DFT results

r2SCAN+D3(BJ) run on monoclinic Sn₂GeSSe₅ (Cm) finished: Voigt–Reuss–Hill shear modulus = 20.61 GPa, polycrystalline Young's modulus (Hill) = 51.57 GPa, ΔH_mix relative to Sn₃SSe₅ (P31m) and Ge₃SSe₅ (P31m) = 12.72 meV per atom, VRH Poisson's ratio = 0.251
SevenNet-0 (machine-learned potential) run on InGeO3 (P-31m) finished: Voigt–Reuss–Hill shear modulus = 29.58 GPa, polycrystalline Young's modulus (Hill) = 79.22 GPa, C11 = 159.2 GPa, C12 = 66.26 GPa, C13 = 50.15 GPa, C33 = 106.6 GPa
PET-MAD-S 1.6 (machine-learned potential) run on monoclinic Al₄In₄P₆SbAs (Cm) finished: Voigt–Reuss–Hill shear modulus = 32.83 GPa, polycrystalline Young's modulus (Hill) = 84.45 GPa, ω_max(Γ) of the simulation cell = 442.9 cm^-1, ΔH_mix relative to In₂Al₂P₃Sb (R3m) and In₂Al₂P₃As (R3m) = 4.783 meV per atom, VRH Poisson's ratio = 0.286, empirical Vickers hardness estimate = 4.957 GPa
DFT-PBEsol run on tetragonal CaSrBa₂O₄ (P4/mmm) finished: Voigt–Reuss–Hill shear modulus = 47.37 GPa, polycrystalline Young's modulus (Hill) = 120.3 GPa, ω_max(Γ) of the simulation cell = 311.6 cm^-1, VRH Poisson's ratio = 0.270, polycrystalline longitudinal sound velocity = 5.327 km/s, polycrystalline transverse sound velocity = 2.992 km/s
PET-OMat-S (machine-learned potential) run on ZrTaCo3Ni (R3m) finished: Voigt–Reuss–Hill shear modulus = 88.10 GPa, polycrystalline Young's modulus (Hill) = 228.7 GPa, ω_max(Γ) of the simulation cell = 342.8 cm^-1, ΔH_mix relative to ZrTaCo₄ (F4̄3m) and ZrTaNi₄ (F4̄3m) = -2.578 meV per atom, VRH Poisson's ratio = 0.298, polycrystalline longitudinal sound velocity = 5.365 km/s
Stillinger-Weber (force field) run on orthorhombic Zn₄HgSTe₄ (Imm2) finished: Voigt–Reuss–Hill shear modulus = 21.18 GPa, polycrystalline Young's modulus (Hill) = 56.60 GPa, VRH Poisson's ratio = 0.336, polycrystalline longitudinal sound velocity = 3.765 km/s, polycrystalline transverse sound velocity = 1.870 km/s, elastic-constant Debye temperature TD = 206.9 K
MACE-MPA-0 (machine-learned potential) run on monoclinic Bi₂Sn₈As₃P (Pm) finished: Voigt–Reuss–Hill shear modulus = 15.86 GPa, polycrystalline Young's modulus (Hill) = 42.32 GPa, ω_max(Γ) of the simulation cell = 192.3 cm^-1, ΔH_mix relative to Sn₄BiP₂ (R3̄m) and Sn₄BiAs₂ (R3̄m) = 2.108 meV per atom, VRH Poisson's ratio = 0.335, polycrystalline longitudinal sound velocity = 3.004 km/s
EAM (force field) run on rhombohedral CuNi₂Co (R3̄m) finished: Voigt–Reuss–Hill shear modulus = 74.50 GPa, polycrystalline Young's modulus (Hill) = 193.6 GPa, C11 = 287.1 GPa, C12 = 111.4 GPa, C13 = 86.44 GPa, C33 = 302.1 GPa
SevenNet-0+D3(BJ) (machine-learned potential) run on BaSi7P10 (P1) finished: Voigt–Reuss–Hill shear modulus = 19.47 GPa, polycrystalline Young's modulus (Hill) = 52.13 GPa, VRH Poisson's ratio = 0.339
PET-OMat-S (machine-learned potential) run on tetragonal AuLaN (P4/nmm) finished: Voigt–Reuss–Hill shear modulus = 44.60 GPa, polycrystalline Young's modulus (Hill) = 117.1 GPa, C11 = 165.1 GPa, C12 = 81.77 GPa, C13 = 68.08 GPa, C33 = 170.4 GPa
PET-OMAD-S (machine-learned potential) run on tetragonal SnGeSe₄ (P4̄2c) finished: Voigt–Reuss–Hill shear modulus = 10.35 GPa, polycrystalline Young's modulus (Hill) = 26.91 GPa, C11 = 34.62 GPa, C12 = 7.82 GPa, C13 = 23.13 GPa, C33 = 37.51 GPa
MACE-MPA-0 (machine-learned potential) run on hexagonal AlAu₂Hf (P6₃/mmc) finished: Voigt–Reuss–Hill shear modulus = 57.47 GPa, polycrystalline Young's modulus (Hill) = 152.0 GPa, C11 = 218.5 GPa, C12 = 113.7 GPa, C13 = 81.35 GPa, C33 = 298.4 GPa
PET-OMat-S (machine-learned potential) run on GdSc3Cu16Ga4 (P-43m) finished: Voigt–Reuss–Hill shear modulus = 44.35 GPa, polycrystalline Young's modulus (Hill) = 117.1 GPa, ω_max(Γ) of the simulation cell = 317.7 cm^-1, VRH Poisson's ratio = 0.320, polycrystalline longitudinal sound velocity = 4.671 km/s, polycrystalline transverse sound velocity = 2.402 km/s
PET-OMat-S (machine-learned potential) run on rhombohedral In₇Mg₂Ba₃ (R3̄m) finished: Voigt–Reuss–Hill shear modulus = 24.46 GPa, polycrystalline Young's modulus (Hill) = 58.66 GPa, C11 = 69.16 GPa, C12 = 11.61 GPa, C13 = 15.48 GPa, C33 = 68.96 GPa
PET-OMat-S (machine-learned potential) run on tetragonal Pd₄RhY₅ (P4/mmm) finished: Voigt–Reuss–Hill shear modulus = 31.43 GPa, polycrystalline Young's modulus (Hill) = 84.52 GPa, C11 = 131.6 GPa, C12 = 71.91 GPa, C13 = 68.39 GPa, C33 = 134.1 GPa
DFT (r2SCAN) run on orthorhombic Ca₂GeTe₃ (Immm) finished: Voigt–Reuss–Hill shear modulus = 27.96 GPa, polycrystalline Young's modulus (Hill) = 68.93 GPa, VRH Poisson's ratio = 0.233, polycrystalline longitudinal sound velocity = 4.085 km/s, polycrystalline transverse sound velocity = 2.412 km/s, elastic-constant Debye temperature TD = 253.7 K